Simulation summary

Calculations on a Cl atom (bonded to Si; accepting 2 H bonds from N; one of 2 alike) of intact adsorbed SiCl4 on AlN(10-10), with one NH2 on each top Al and one H on each top N (coverage 1.08 per nm²) with r2SCAN on r2SCAN+rVV10 geometries yield a Cl Bader charge (ground state) of -0.76 e, a Q_Bader of Cl (final state, incl. core-hole charge) of -0.01 e, an adsorbate Bader electron gain in the core-hole state (overstates charge transfer) of 0.15 and a highest minus lowest initial-state Cl 2p3/2 core-level shift (CLS) among like atoms of 0.13 eV.

With r2SCAN on r2SCAN+rVV10 geometries, we obtain for a Cl atom (in Cl2Ti; bonded to Ti, and to Co of the surface; one of 2 alike) of the adsorbed product of the step TiCl3* → TiCl2* + Cl* (earlier: TiCl4 dissociates at its bond to Cl) on Co(0001) (clean surface) (coverage = 1.19/nm2) (remark: the product may have lower forms) a Cl Bader charge (ground state) of -0.63 e, a Q_Bader of Cl (final state, incl. core-hole charge) of -0.03 e, an adsorbate Bader electron gain in the core-hole state (overstates charge transfer) of 0.67 and a highest minus lowest initial-state Cl 2p3/2 core-level shift (CLS) among like atoms of 0.06 eV.

With r2SCAN on r2SCAN+rVV10 geometries, we obtain for a Cl atom (in CH3AlClO3; bonded to Al; accepting an H bond from O) of the adsorbed product of the step O-AlMeCl* + O3 → O-AlCl(OOOMe)* (earlier: AlMe2Cl monomer binds at O-H and loses Me as CH4) on hydroxylated (0001) surface of α-Al2O3 with a bridging OH density of 15.3 nm⁻² (coverage = 0.73/nm2) (remark: the product may have lower forms) a Cl Bader charge (ground state) of -0.81 e, a Q_Bader of Cl (final state, incl. core-hole charge) of 0.00 e and an adsorbate Bader electron gain in the core-hole state (overstates charge transfer) of 0.14.

With r2SCAN on r2SCAN+rVV10 geometries, we obtain for a Cl atom (bonded to Hf, and to Hf of the surface; one of 2 alike) of intact adsorbed HfCl4 on clean m-HfO2(001) (coverage = 0.95/nm2) (remark: the surface is metastable, as it has a lower form; partly dissociated, with a bond stretched by over 18%; a bond of the surface opens) a Cl Bader charge (ground state) of -0.64 e, a Q_Bader of Cl (final state, incl. core-hole charge) of 0.06 e, an adsorbate Bader electron gain in the core-hole state (overstates charge transfer) of 0.21 and a highest minus lowest initial-state Cl 2p3/2 core-level shift (CLS) among like atoms of 0.19 eV.

Calculations on a Cl atom (bonded to 3 Pt of the surface) of reacted Si2Cl6 (split into Cl3Si (on Pt), Cl2Si (on Pt) and Cl (on Pt)) on Pt(111) (clean surface) (coverage = 0.94/nm2) with r2SCAN on r2SCAN+rVV10 geometries (remark: other products may be lower) yield a Cl Bader charge (ground state) of -0.30 e, a Q_Bader of Cl (final state, incl. core-hole charge) of 0.04 e and an adsorbate Bader electron gain in the core-hole state (overstates charge transfer) of 0.71.

With r2SCAN on r2SCAN+rVV10 geometries, we obtain for a Cl atom (bonded to 4 Cu of the surface) of reacted HCl (split into Cl (on Cu) and H (on Cu)) on bare Cu(100) (coverage 0.99 per nm²) (remark: other products may be lower) a Cl Bader charge (ground state) of -0.57 e, a Q_Bader of Cl (final state, incl. core-hole charge) of -0.06 e and an adsorbate Bader electron gain in the core-hole state (overstates charge transfer) of 0.48.

With r2SCAN on r2SCAN+rVV10 geometries, we obtain for a Cl atom (bonded to Si, and to Ta of the surface; one of 3 alike) of intact adsorbed SiHCl3 on bare cubic TaN(100), distorted (coverage 0.65 per nm²) (remark: the thin slab distorts; the surface is metastable, as it has a lower form; partly dissociated, with a bond stretched by over 18%; at best metastable, as a reacted form is lower) a Cl Bader charge (ground state) of -0.70 e, a Q_Bader of Cl (final state, incl. core-hole charge) of -0.06 e, an adsorbate Bader electron gain in the core-hole state (overstates charge transfer) of 0.50 and a highest minus lowest initial-state Cl 2p3/2 core-level shift (CLS) among like atoms of 0.21 eV.

Calculations on a Cl atom (bonded to 2 In of the surface) of reacted HfCl4 (split into Cl3Hf (on In and O) and Cl (on In)) on C-type (bixbyite) In2O3(111) without adsorbates (coverage = 0.56/nm2) with r2SCAN on r2SCAN+rVV10 geometries (remark: other products may be lower) yield a Cl Bader charge (ground state) of -0.65 e, a Q_Bader of Cl (final state, incl. core-hole charge) of 0.03 e and an adsorbate Bader electron gain in the core-hole state (overstates charge transfer) of 0.27.

With r2SCAN on r2SCAN+rVV10 geometries, we obtain for a Cl atom (in Cl3Ti; bonded to Ti; accepting an H bond from O; one of 3 alike) of the adsorbed product of the step O-H* + TiCl4 → O-TiCl3* + HCl on GaAs(110) with one OH on each surface Ga atom and one H on each surface As atom (coverage = 0.74/nm2) (remark: the surface is metastable, as it has a lower form; the product may have lower forms) a Cl Bader charge (ground state) of -0.57 e, a Q_Bader of Cl (final state, incl. core-hole charge) of 0.10 e and an adsorbate Bader electron gain in the core-hole state (overstates charge transfer) of 0.22.

With r2SCAN on r2SCAN+rVV10 geometries, we obtain for a Cl atom (bonded to 3 W of the surface; one of 2 alike) of the adsorbed product of the step WCl4* → WCl3* + Cl* (earlier: WCl5 dissociates at its bond to Cl) on W(110) (clean surface) (coverage = 0.88/nm2) (remark: the product may have lower forms) a Cl Bader charge (ground state) of -0.62 e, a Q_Bader of Cl (final state, incl. core-hole charge) of -0.11 e and an adsorbate Bader electron gain in the core-hole state (overstates charge transfer) of 0.57.

With r2SCAN on r2SCAN+rVV10 geometries, we obtain for a Cl atom (bonded to Ge) of intact adsorbed GeCl4 on pristine (010) facet of Pnma NiSi (smallest lattice constant b) (coverage = 0.89/nm2) (remark: the thin slab distorts; the surface is metastable, as it has a lower form; partly dissociated, with a bond stretched by over 18%; at best metastable, as a reacted form is lower) a Cl Bader charge (ground state) of -0.49 e.

Calculations on a Cl atom (bonded to Al of the surface; one of 2 alike) of intact adsorbed Si2Cl6 on bare Al(111) (coverage 0.91 per nm²) with r2SCAN on r2SCAN+rVV10 geometries (remark: partly dissociated, with a bond stretched by over 18%; at best metastable, as a reacted form is lower) yield a Cl Bader charge (ground state) of -0.78 e, a Q_Bader of Cl (final state, incl. core-hole charge) of -0.12 e and an adsorbate Bader electron gain in the core-hole state (overstates charge transfer) of 0.44.